Simulation summary

perovskite BaTiO3 with 1 Zn for Ti and 2 Ta for Ti in 8 formula units, lowest arrangement found, stress-free, space group Cm, pseudocubic axes a ≤ b ≤ c, single domain at 0 K and fixed strain
functional: PBEsol
remark: the same calculation in r2SCAN+rVV10 missed its lab check; the cell is polar, so this may be a frozen ferroelectric's response
secant permittivity along a between ±1 MV/cm: 72.2
P_ind at 1 MV/cm along the less polarizable of +a and −a: 5.78 μC/cm²
ESD at 1 MV/cm along a (stiffer bias polarity): 2.75 J/cm³
ΔP_a at E = 1 MV/cm (softer polarity): 6.83 μC/cm²
dielectric energy density under 1 MV/cm applied in the more polarizable sense along a: 3.36 J/cm³

bare α-Al2O3(1-102), ordered monolayer of the phosphonic acid C18H39O3P (R-PO(OH)2 → RPO3H* + H*, R = octadecyl, H* on a surface anion), 4.11 molecules per nm², 1 per cell
functional: rev-vdW-DF2
remark: this kind of calculation missed its lab check; such changes were mostly too negative
work function change upon coating (vacuum level shift, no band bending): -1.15 eV

tetragonal MgZnSe2 (P-4m2, No. 115), interstitial tungsten atom, chemically ordered alloy
functional: G0W0@r2SCAN + r2SCAN+rVV10 relaxation energies
remark: a lower state may be missing; spin-orbit coupling matters here, and is left out; less sure for a partly filled d or f shell; a charge may not be stable; the host's gap may be too narrow; not converged with the cell's size; not checked against measurements
charge-state transition level (0/+) referenced to the VBM: 2.99 eV

bromellite (beryllium monoxide), nitrogen atom occupying an oxygen lattice site next to an oxygen monovacancy, ground-state configuration along the migration path
functional: HSE06
remark: a rival form or path lies close; not checked against measurements
ΔV_rel (q = -1, E_F = E_V): 1.1 Å³
relaxation volume of the defect with charge -1, electron chemical potential at the CBM: -6.9 Å³

Nb(OH)3F2 + H2O → Nb(OH)4F + HF (gas-phase protonolysis)
functional: PW6B95-D3(BJ)//ωB97X-D3(BJ)
remark: the same calculation in ωB97M-V missed its lab check on transition metals' reaction enthalpies
reaction enthalpy ΔH_r (298 K): 36.6 kJ/mol

gaseous Mo(OH)4
functional: r2SCAN-D4//ωB97X-D3(BJ)
remark: the singlet is spin-contaminated, so the true gap may be twice this
singlet–triplet gap (E_S − E_T): 36.8 kJ/mol

inward diffusion of H at the Si-terminated hexagonal MoSi2(10-11) surface, 1.4 H atoms/nm², from its most stable site on the surface to that up to 2.15 Å deep, no tunneling
functional: r2SCAN+rVV10 + harmonic transition-state theory on rescaled rev-vdW-DF2 geometries and vibrations
remark: not checked against measurements
log₁₀[k(200 °C)/s⁻¹]: 1.0
log₁₀[k(300 °C)/s⁻¹]: 3.2
log₁₀[k(400 °C)/s⁻¹]: 4.8

amorphous InGaZnO4, O atom (bonded to 2 In and 1 Ga; 3.43 Å from the defect) at interstitial H (charge +1; as a hydroxyl; nearest metals Ga at 2.5 Å, Ga at 2.5 Å, In at 2.8 Å, In at 2.8 Å and Ga at 3.2 Å)
functional: LAK on r2SCAN geometries
remark: such values missed their lab check; a learned potential made the glass; includes a lasting rearrangement of the glass
¹⁷O quadrupole coupling C_Q (eQV_zz/h): 4.62 MHz

interstitial H defect in the near-interface region of an amorphous Al2O3/monolayer WSe2 stack, depth 0.4 Å in 1L-WSe2 (from interface 2), 1 O neighbours at q = +1, 2 Al neighbours at q = -1
functional: r2SCAN+rVV10
remark: one site in one model; its depth differs with its charge; the same calculation in HSE06 missed its lab check
effective correlation energy U_eff at charge state 0: -2.38 eV

capacitor at V = 0 (film: wurtzite Al0.67Sc0.33N (0001), both electrodes: TiN (111) with Ti termination), 8 cation planes thick, ordered alloy with zigzag chains of the rarer cation, rock-salt TiN strained to fit the film, single domain, with Si in place of all the outermost cations at its top interface, polarized away from the top interface, planes counted from the interface that the polarization points away from
functional: r2SCAN+rVV10
remark: not checked against measurements; the electrode is strained by up to 5.6%; an interface reacted
layer-projected DOS at the Fermi energy, cation layer 7: 0.0050 per eV per cation
layer-projected DOS at the Fermi energy, cation layer 8: 0.019 per eV per cation

thermal ALD of Mo on Mo(111) using bis(ethylbenzene)molybdenum followed by O3, doses: 10 Pa for 2 s then 100 Pa for 10 s, with 5 s purges, PhEt: ethylbenzene
functional: a mean-field microkinetic model on r2SCAN+rVV10//rev-vdW-DF2 (worse than guessing on published processes)
remark: this model missed its lab check; the growth of metal is probably false, as such processes give oxides; the precursor already loosens a ligand as it lands; the model has no sink for the precursor's carbon, so any that stays limits growth; saturation is unsure, as dense layers rebuild the surface; near this end, growth that counts as self-limited may still rise with the dose
minimum ALD-window substrate temperature (50–400 °C scanned): 375 °C

a single Mo adatom at a B step (with a triangular microfacet) of Os(0001)
functional: transition-state theory on r2SCAN+rVV10
remark: this method missed its lab check on barriers
Γ_edge per path for hops along the step foot at 25 °C: 0.10 s⁻¹
Γ_edge per path for hops along the step foot at 100 °C: 48 s⁻¹
Γ_edge per path for hops along the step foot at 250 °C: 55000 s⁻¹
Γ_edge per path for hops along the step foot at 400 °C: 2.7e+06 s⁻¹

Pt at the Cu(111)/bilayer graphene coincidence interface, 1 solute atom/0.66 nm², supercell matching 12:13 surface cells, rotation θ = 16.1°, ε(graphene) = -1.5%, -1.5%
functional: rev-vdW-DF2
remark: not checked against measurements; an idealized interface, with no sites tried inside the graphene
min E_seg vs. substitutional solute in bulk Cu (E_seg < 0: segregation favored): -0.10 eV

w-aluminium nitride, carbon atom occupying a nitrogen lattice site next to an aluminum monovacancy, total spin moment of 1 μB in the +3 charge state and 0 μB in the +2 charge state
functional: HSE06
remark: it has rearranged away from the named sites; the same atoms are lower as another defect; an unsure charge correction
charge-state transition level (2+/3+) referenced to the VBM: 0.93 eV
charge-state transition level (2+/3+) under the CBM: 4.66 eV

C-type yttrium(III) oxide, cobalt atom occupying an yttrium lattice site, 6-coordinate Y site, mean Y–O bond length 2.28 Å, spin-only moments 4 μB (charge 0) and 3 μB (charge -1)
functional: DD-r2SCAN
remark: such values missed their lab check
vertical emission energy for radiative electron capture at charge state 0: 2.84 eV
vertical photoionization energy for electron emission from charge state -1: 5.37 eV

(Ba, Ta) co-doped monoclinic HfO2 (P21/c) with 3.12% Ba and 6.25% Ta on the cation sites, 0 GPa, Hf29Ta2BaO64 quasirandom supercell, single configuration
functional: PBEsol
remark: not checked against measurements
pseudocubic short-axis length: 5.114 angstrom
intermediate pseudocubic lattice constant: 5.194 angstrom
maximum pseudocubic lattice parameter: 5.273 angstrom

the gas-phase ion-pair formation e⁻ + Cr(CO)4(N2) → Cr(CO)4⁻ + N2⁺ + e⁻
functional: PBE0-D3(BJ)//ωB97X-D3(BJ)
remark: not checked against measurements
thermochemical threshold E_th(0 K): 14.88 eV

4H-carborundum, interstitial ruthenium atom, total spin moment of 0 μB in the 0 charge state and 1 μB in the -1 charge state
functional: DD-r2SCAN
remark: one charge is never the lowest (negative U); such values missed their lab check
emission bandwidth at 0 K for electron capture by a center of charge 0: 0.34 eV
0 K emission peak width (FWHM) for capture of a VBM hole by the -1 charge state: 0.27 eV

amorphous ternary oxide containing indium and gallium in a mole ratio of 1 to 2, O atom (bonded to 1 In and 2 Ga; 3.34 Å from the defect) at interstitial H (charge -1; as H on metal; nearest metals Ga at 1.5 Å, Ga at 2.5 Å, Ga at 3.0 Å, Ga at 3.1 Å and Ga at 3.3 Å)
functional: HSE06 on r2SCAN geometries
remark: such values missed their lab check; a learned potential made the glass; usually not the lowest form at this charge
¹⁷O quadrupole coupling C_Q (eQV_zz/h): 5.62 MHz

Si-H/NH-terminated β-Si3N4(0001) at 6.0 and 6.0 nm⁻² respectively, etch step (*N)2(*NH)SiH + HF(g) → (*N)2SiHF···*NH2 (HF adding across the Si-N back bond (to *NH)), in-plane cell area of 1.50 nm²
functional: r2SCAN+rVV10
remark: this method missed its lab check on barriers
energy barrier from the adsorbed reactants to the transition state: 1.10 eV
ΔE‡ measured from the separated reactants: 0.57 eV
reverse activation barrier: 0.59 eV

fluorinated rutile SnO2(110), with 9.3 F per nm², reaction Sn* + 4 F* + pyridine(g) → Sn vacancy + SnF4(py)(g) (py = pyridine) at a top Sn atom (originally bonded to 5 O and 1 F), 1.29 nm² cell
functional: r2SCAN+rVV10
remark: not checked against measurements; sensitive to the slab's thickness
ΔE_rxn per atom removed (overall reaction): 4.50 eV

a 3-atom W cluster on bare monoclinic WO3(001), lowest heaped or upright form
functional: r2SCAN+rVV10
remark: may include a change of the surface itself; an atom lies within the surface
smallest W-W separation within the cluster: 2.40 angstrom
shortest bond length to surface O: 1.88 angstrom
cluster charge by Bader (QTAIM) partitioning: 3.41 e
net Hirshfeld spin moment of the cluster: 0.8 Bohr magnetons
metal–support adhesion energy of the whole cluster, with the free cluster held in its adsorbed shape (positive if bound): 10.99 eV

amorphous 2:1:1 indium-gallium-zinc oxide, Zn atom (bonded to 6 O; 3.62 Å from the defect) at an O vacancy holding one H (charge -1; as H on metal; the missing O was bonded to 1 In and 2 Ga; nearest metals Ga at 1.9 Å, Ga at 2.0 Å, In at 2.3 Å, In at 3.0 Å and Zn at 3.5 Å)
functional: HSE06 on r2SCAN geometries
remark: such values missed their lab check; a learned potential made the glass; it may ionize in a larger cell; metals trap two of the electrons, and in HSE06 such forms are almost never as stable as charge +1
electric quadrupole interaction constant C_Q(⁶⁷Zn): 9.0 MHz

the gas-phase protolysis SiH(N(CH3)2)3 + N2H4 → Si(N(CH3)2)3(NHNH2) + H2
functional: transition-state theory with Eckart tunneling on ωB97M-V//ωB97X-D3(BJ)
remark: this method missed its lab check on rates
log₁₀ reaction probability per collision (100 °C, high-pressure limit): -26.4
log₁₀ reaction probability per collision (200 °C, high-pressure limit): -22.2
log₁₀ reaction probability per collision (300 °C, high-pressure limit): -19.4
log₁₀ reaction probability per collision (400 °C, high-pressure limit): -17.4